PET-OMat-S (machine-learned potential) gives ordered In0.6Al0.4P (C2/m) a lowest zone-center optical phonon frequency (negative if imaginary) of 51.81 cm-1.
SevenNet-l3i5 (machine-learned potential) gives Ta6MoW4Fe (Imm2) a lowest zone-center optical phonon frequency (negative if imaginary) of 66.34 cm-1.
SevenNet-0 (machine-learned potential) gives LiIn5S4Se4 (P-42m) a lowest zone-center optical phonon frequency (negative if imaginary) of 36.53 cm-1.
GGA-PBEsol gives SrPdAl (P-62m) a lowest zone-center optical phonon frequency (negative if imaginary) of 60.26 cm-1.
HSE06+D3(BJ) predicts that C8H6Se2 (P2_1/c) (fixed C8H6S2 cell) has a lowest zone-center optical phonon frequency (negative if imaginary) of 36.20 cm-1.
GGA-PBEsol gives Ir8Si (I4/mmm) a lowest zone-center optical phonon frequency (negative if imaginary) of 85.60 cm-1.
SevenNet-0 (machine-learned potential) predicts that ZnIn4P4O (R3m) has a lowest zone-center optical phonon frequency (negative if imaginary) of -104.5 cm-1.
MACE-MPA-0 (machine-learned potential) predicts that Zr2CoNiBi2 (P-4m2) has a lowest zone-center optical phonon frequency (negative if imaginary) of 78.36 cm-1.
GGA-PBEsol gives ZnHgSSe (P3m1) (on the lattice of CdHgSSe) a lowest zone-center optical phonon frequency (negative if imaginary) of 39.95 cm-1.
MACE-MPA-0 (machine-learned potential) gives AuCd2SnBi (P3m1) a lowest zone-center optical phonon frequency (negative if imaginary) of 54.76 cm-1.
MACE-MPA-0 (machine-learned potential) gives Re3Fe3Ga2 (Pmmm) a lowest zone-center optical phonon frequency (negative if imaginary) of 27.21 cm-1.
GGA-PBEsol gives Mg3LaSc2 (P4/mmm) a lowest zone-center optical phonon frequency (negative if imaginary) of 76.47 cm-1.
GGA-PBEsol gives MgTiO3 (P4mm) a lowest zone-center optical phonon frequency (negative if imaginary) of 85.94 cm-1, a mean high-frequency relative permittivity of 4.233, a zero-frequency electronic refractive index (directional average) of 2.058 and a Δn (ne − no) of -0.065. Experimentally, MgTiO3 (geikielite (hexagonal), R-3) has a refractive index of 2.19 (mean index).
DFT-LDA gives Bi2SbS4 (Imma) (remark: doubtful: it relaxed to a cell whose proportions differ from the given one's by over 8%) a lowest zone-center optical phonon frequency (negative if imaginary) of -90.28 cm-1.
PET-MAD-S 1.6 (machine-learned potential) gives Y2Pt6B (Fm-3m) a lowest zone-center optical phonon frequency (negative if imaginary) of 66.90 cm-1.
SevenNet-l3i5+D3(BJ) (machine-learned potential) predicts that LiO2I (P4_2/ncm) has a lowest zone-center optical phonon frequency (negative if imaginary) of 62.76 cm-1.
GGA-PBEsol predicts that Ni8Si (I4/mmm) has a lowest zone-center optical phonon frequency (negative if imaginary) of 169.7 cm-1.
r²SCAN gives Zr4N2O5 (I4cm) (ε_biax = +1% in the (110) plane) a lowest zone-center optical phonon frequency (negative if imaginary) of 117.7 cm-1, a mean high-frequency relative permittivity of 5.983 and a zero-frequency electronic refractive index (directional average) of 2.446.
GGA-PBEsol predicts that Ir2PbGa2 (P6_3/mmc) has a lowest zone-center optical phonon frequency (negative if imaginary) of 51.68 cm-1.
SevenNet-l3i5 (machine-learned potential) predicts that Ca2BiSbO6 (C2/m) has a lowest zone-center optical phonon frequency (negative if imaginary) of 60.81 cm-1.
SevenNet-0 (machine-learned potential) predicts that BaAl2HfO6 (P4/mmm) has a lowest zone-center optical phonon frequency (negative if imaginary) of -220.1 cm-1.
GGA-PBEsol predicts that InGeSb (R3m) has a lowest zone-center optical phonon frequency (negative if imaginary) of 62.70 cm-1.
GGA-PBEsol predicts that Y5NiSe4 (I4/m) has a lowest zone-center optical phonon frequency (negative if imaginary) of 77.99 cm-1.
MACE-MPA-0 (machine-learned potential) gives Ag5Pd3 (P2/m) a lowest zone-center optical phonon frequency (negative if imaginary) of 73.87 cm-1.